DFT results

Within HSE06, Ag substituting for Au in LaAuAs (P63/mmc) (1 in 8) is found to have an electronic density of states near the Fermi level (within about 0.4 eV) of 0.528 states/eV per atom.
In8AlAs9 (R3m, no. 160) (widely separated impurity pair) was studied in r²SCAN, where its E_int of the pair (< 0 for attraction) equals -0.054 eV.
Within HSE06, a (11-20)-oriented surface of CoSnMgF6 (P312, no. 149) (t_film = 8.0 Å) is found to have a calculated band gap of 4.8 eV.
Ga4Al2PAs5 (P1) was studied in HLE17, where its calculated maximum bandgap in the neighbourhood of the Fermi energy equals 1.242 eV and its calculated HOMO-LUMO energy gap ΔEHL equals 1.242 eV.
Lu3ScHfN4 (Cm) was studied in PBEsol, where its electronic density of states near the Fermi level (within about 0.4 eV) equals 0.314 states/eV per atom and its mixing enthalpy with respect to I4/m Sc4HfN4 and I4/m Lu4HfN4 equals 10.27 meV per atom.
A (100)-oriented surface of Sn4AuRb3 (Pmmn, no. 59) (t_film = 10.6 Å) was studied in r²SCAN, where its IP equals 3.0 eV.
C11b AlCr2 (I4/mmm, no. 139) was studied in r2SCAN+rVV10, where its electronic density of states near the Fermi level (within about 0.4 eV) equals 0.715 states/eV per atom.
A neutral Se vacancy defect (site 5 of 6) in TlYP2Se6 (P2_1, no. 4) (40-atom simulation cell, with respect to the elemental phases) was studied in PET-OMAD-S (machine-learned potential), where its defect formation enthalpy ΔHf equals 1.2 eV.
Al3Zr2Sc (Imma, no. 74) was studied in PBEsol, where its mean atomic volume equals 19 A^3/atom.
A (010)-oriented surface of PtSbSe (Pmn2_1, no. 31) (t_film = 10.3 Å) was studied in optB88-vdW (remark: doubtful: it includes the strain energy of another functional's geometry), where its γ_surf equals 1.5 J/m2.
A (010)-oriented surface of AgYSi (Pnma, no. 62) (t_film = 8.3 Å) was studied in HSE06, where its electronic density of states near the Fermi level (within about 0.2 eV) equals 0.149 states/eV per atom.
Within MACE-MPA-0 (machine-learned potential), a (010)-oriented surface of Ga2Zn2Cu7 (Imm2, no. 44) (t_film = 5.4 Å) is found to have a γ_surf of 1.1 J/m2.
Within r²SCAN, a neutral Pt-on-Ca antisite in CaPt2O4 (P42/mmc) (28-atom cell) is found to have an electronic density of states near the Fermi level (within about 0.4 eV) of 0.529 states/eV per atom.
A (100)-oriented surface of PtIrZr2Si2 (Pmn2_1, no. 31) (t_film = 7.8 Å) was studied in r²SCAN, where its γ_surf equals 2.5 J/m2.
Within BLYP, a neutral Ca vacancy defect in Ni4CaSb2 (P4_2/mnm, no. 136) (supercell size: 28 atoms) is found to have an electronic density of states near the Fermi level (within about 0.4 eV) of 0.852 states/eV per atom.
A neutral In vacancy defect (next to 4 P) in Ga4In3P3As4 (R3m, no. 160) (supercell size: 42 atoms) was studied in HSE06 (remark: doubtful), where its M_tot per cell equals 1 μB.